compound & space group & theory & formation energy per atom [eV per atom] \\
\hline
trigonal TlTaO$_3$ & P$\bar{3}$1c & r2SCAN+rVV10 & -2.48 \\